Crystal	Case	Method	Remark	Enthalpy at 298 K relative to the separated reactants [kJ/mol]
gas-phase BBr3 + AlCl3 ligand-exchange product complex before dissociation into BBr2Cl and AlBrCl2	spin singlet	ωB97M-V//ωB97X-D3(BJ)	not checked against measurements	-43.7
product complex of the gas-phase reaction SiCl(CH3)3 + Si(OH)3(Si(OH)3) → Si(CH3)3(Si(OH)3) + SiCl(OH)3	singlet; second reactant: a molecular model of an oxygen vacancy, which is an Si-Si bond; surface modeled: silica	ωB97M-V//ωB97X-D3(BJ)	not checked against measurements	-38.8
reactant complex of the gas-phase reaction HfCpCl3 + Si(OCH3)(OSiH3)3 → Hf(CH3O)Cl3 + Si(OSiH3)3(cyclo[CHCHCHCHCH])	singlet; second reactant: a molecular model of a methoxy group; surface modeled: silica	ωB97M-V//ωB97X-D3(BJ)	not checked against measurements	-37.2
product complex of the gas-phase reaction Hf(CH3O)(MeCp)2(CH3) + Si(NH2)4 → Hf(MeCp)2(CH3)(NH2) + Si(NH2)3(OCH3)	singlet; second reactant: a molecular model of an amino group; surface modeled: silicon nitride	PBE0-D3(BJ)//ωB97X-D3(BJ)	not checked against measurements	-19.8
reactant complex of the gas-phase abstraction Ru(PhEt)(chd) + H → Ru(cyclo[CH2CHCHCHCHCH])(PhEt) + H2	doublet; PhEt: ethylbenzene, chd: 1,3-cyclohexadiene	PBE0-D3(BJ)//ωB97X-D3(BJ)	not checked against measurements	-77.7
SiH3N(CH3)2···HCl precursor complex on the gas-phase protolysis pathway to SiH3Cl + HN(CH3)2	spin singlet	PW6B95-D3(BJ)//ωB97X-D3(BJ)	not checked against measurements	-27.5
the reactant complex of the gas-phase reaction HfCp2Cl2 + SiH3OH → Hf(OSiH3)CpCl2 + CpH	singlet; second reactant: a molecular model of a lone silanol, in its smallest model; surface modeled: silica	r2SCAN-D4//ωB97X-D3(BJ)	not checked against measurements	-27.4
product complex of the gas-phase reaction Si(CH3)2(N(CH3)2)2 + B(OH)(OSiH3)2 → Si(CH3)2(N(CH3)2)(OB(OSiH3)2) + HN(CH3)2	singlet; second reactant: a molecular model of boron's hydroxyl; surface modeled: silica	r2SCAN-D4//ωB97X-D3(BJ)	not checked against measurements	-126.5